## ordered Hf<sub>0.5</sub>Ti<sub>0.5</sub>Al in P4/mmm, no. 123, sodium incorporated on the hafnium sublattice, substituted fraction x = 1/8
BEEF-vdW results
N(E) within ~0.4 eV of E<sub>F</sub>: 0.815 states/eV per atom

## Ba<sub>2</sub>Pd<sub>6</sub>BAs in R-3m, no. 166, phosphorus incorporated on the boron sublattice, substituted fraction x = 1/4
r2SCAN+D3(BJ)-ATM results
N(E) within ~0.4 eV of E<sub>F</sub>: 0.486 states/eV per atom

## Ti<sub>2</sub>TaNbC<sub>2</sub> in P3m1, no. 156
LDA+SOC results
N(E) within ~0.4 eV of E<sub>F</sub>: 0.753 states/eV per atom

## D019 WIr<sub>3</sub> in P6<sub>3</sub>/mmc, no. 194, gold incorporated on the iridium sublattice, substituted fraction x = 1/18
MS1 results
N(E) within ~0.4 eV of E<sub>F</sub>: 0.582 states/eV per atom

## Y<sub>3</sub>Ag<sub>2</sub>Al<sub>7</sub> in C2/m, no. 12
r2SCAN+SOC results
N(E) within ~0.4 eV of E<sub>F</sub>: 0.338 states/eV per atom

## Sc<sub>4</sub>Ru<sub>3</sub>In in P4/mmm, no. 123
vdW-DF-C09 results
N(E) within ~0.4 eV of E<sub>F</sub>: 0.532 states/eV per atom

## Sc2Zr2SeS5 in Pm
r2SCAN results
N(E) within ~0.4 eV of E<sub>F</sub>: 0.263 states/eV per atom
modulus of rigidity (Hill average): 38.95 GPa
E<sub>Hill</sub>: 92.26 GPa
excess enthalpy over a mechanical mixture of P-6c2 ScZrSe<sub>3</sub> and P-6c2 ScZrS<sub>3</sub>: 2.704 meV per atom
ν (Hill average): 0.184
polycrystalline longitudinal sound velocity: 5.144 km/s

## La<sub>2</sub>MnPd<sub>3</sub>Sb<sub>4</sub> in C222, no. 21, lead incorporated on the antimony sublattice (site 2 of 3), substituted fraction x = 1/12
PBEsol results
remark: not the ground state
N(E) within ~0.4 eV of E<sub>F</sub>: 0.568 states/eV per atom
spin polarization near E<sub>F</sub>: -28.74 %
net spin magnetic moment per cell: 11.51 Bohr magnetons
largest atomic spin magnetic moment: 3.565 Bohr magnetons

## NiAlO<sub>4</sub> in Pmmm, no. 47
r2SCAN results
N(E) within ~0.4 eV of E<sub>F</sub>: 0.475 states/eV per atom
spin polarization near E<sub>F</sub>: -76.17 %
largest atomic spin magnetic moment: 0.352 Bohr magnetons

## Li<sub>8</sub>NbO<sub>6</sub> in R-3, no. 148
HSE06 results
remark: doubtful: a missing or small moment may come from starting with too little spin, or none
N(E) within ~0.4 eV of E<sub>F</sub>: 0.296 states/eV per atom

## Ba2HfTaO6 in Fm-3m, Cs substituting for Ba, 1 in 8
HSE06 results
N(E) within ~0.4 eV of E<sub>F</sub>: 0.153 states/eV per atom

## YPd<sub>4</sub>Al<sub>3</sub> in R-3m, no. 166
r2SCAN results
N(E) within ~0.4 eV of E<sub>F</sub>: 0.383 states/eV per atom

## PdAu<sub>6</sub>Sn in P-6m2, no. 187
r2SCAN-L results
N(E) within ~0.4 eV of E<sub>F</sub>: 0.324 states/eV per atom

## Li<sub>2</sub>PtAl in F-43m, no. 216, neutral lithium-on-aluminum antisite defect, supercell of 64 atoms
HSE03 results
remark: doubtful
N(E) within ~0.4 eV of E<sub>F</sub>: 0.314 states/eV per atom

## TaWV<sub>2</sub>S<sub>8</sub> in Pmm2, no. 25
rVV10 results
N(E) within ~0.4 eV of E<sub>F</sub>: 0.471 states/eV per atom
spin polarization near E<sub>F</sub>: -11.75 %
largest atomic spin magnetic moment: 1.035 Bohr magnetons

## ordered Hf<sub>0.25</sub>Zr<sub>1.75</sub>S in Cm, no. 8
r2SCAN results
remark: doubtful: the average over energy may be far from the value at the Fermi level itself, and can even change the other way
N(E) within ~0.4 eV of E<sub>F</sub>: 0.468 states/eV per atom

## Ti8C4NO3 in R-3m, neutral Ti vacancy (next to 3 C, 1 N and 2 O), 32-atom cell
HSE06 results
N(E) within ~0.4 eV of E<sub>F</sub>: 0.258 states/eV per atom

## VMoAs<sub>4</sub> in Cm, no. 8, tin incorporated on the arsenic sublattice (next to 3 As, 2 Mo and 1 V), substituted fraction x = 1/24
r2SCAN+rVV10+SOC results
N(E) within ~0.4 eV of E<sub>F</sub>: 0.417 states/eV per atom

## BaCaLa2Rh in P2/m, Sr substituting for Ca, 1 in 6
r2SCAN results
N(E) within ~0.4 eV of E<sub>F</sub>: 0.974 states/eV per atom

## La2Zn5Al3 in P-4m2, neutral Al vacancy (5-fold site), 30-atom cell
PBEsol results
N(E) within ~0.4 eV of E<sub>F</sub>: 0.538 states/eV per atom

## TiPt<sub>9</sub>Pd<sub>2</sub> in P4/mmm, no. 123, neutral missing palladium atom, supercell of 24 atoms
r2SCAN results
N(E) within ~0.4 eV of E<sub>F</sub>: 0.989 states/eV per atom

## CaCu<sub>4</sub>In<sub>8</sub> in C2/m, no. 12, neutral missing copper atom, supercell of 26 atoms
PBEsol results
N(E) within ~0.4 eV of E<sub>F</sub>: 0.344 states/eV per atom

## Pd<sub>9</sub>Te<sub>16</sub>N<sub>2</sub> in R3m, no. 160, two solute atoms far from each other
HSE06 results
N(E) within ~0.4 eV of E<sub>F</sub>: 0.415 states/eV per atom

## MgRh<sub>2</sub>PtB in P4/mmm, no. 123, carbon incorporated on the boron sublattice, substituted fraction x = 1/8
r2SCAN+SOC results
N(E) within ~0.4 eV of E<sub>F</sub>: 0.576 states/eV per atom

## ZrTi2N3 in I4/mmm
r2SCAN results
N(E) within ~0.4 eV of E<sub>F</sub>: 0.396 states/eV per atom

## DyAgCu<sub>4</sub> in F-43m, no. 216
HISS results
remark: doubtful
N(E) within ~0.4 eV of E<sub>F</sub>: 0.670 states/eV per atom
spin polarization near E<sub>F</sub>: -37.87 %

## Ti<sub>3</sub>MoSi<sub>4</sub> in Pmmm, no. 47
PBEsol results
N(E) within ~0.4 eV of E<sub>F</sub>: 0.623 states/eV per atom

## Ti2MnPt2PdAl2 in P-4m2, neutral Al vacancy, 32-atom cell
PBEsol results
N(E) within ~0.4 eV of E<sub>F</sub>: 0.562 states/eV per atom

## Fe<sub>7</sub>PdB<sub>4</sub> in Immm, no. 71, close dopant pair
HSEsol results
N(E) within ~0.4 eV of E<sub>F</sub>: 0.312 states/eV per atom
spin polarization near E<sub>F</sub>: -27.78 %
net spin magnetic moment per cell: 36.55 Bohr magnetons
largest atomic spin magnetic moment: 3.008 Bohr magnetons

## In5GeSe2S2 in C2/m
BEEF-vdW results
N(E) within ~0.4 eV of E<sub>F</sub>: 0.265 states/eV per atom

## Hf<sub>3</sub>Se<sub>4</sub>Te<sub>2</sub> in P3m1, no. 156
r2SCAN results
N(E) within ~0.4 eV of E<sub>F</sub>: 0.148 states/eV per atom

## SrPb<sub>3</sub>Cu<sub>2</sub>O<sub>4</sub>F<sub>4</sub> in Amm2, no. 38
HSE06 results
N(E) within ~0.4 eV of E<sub>F</sub>: 0.093 states/eV per atom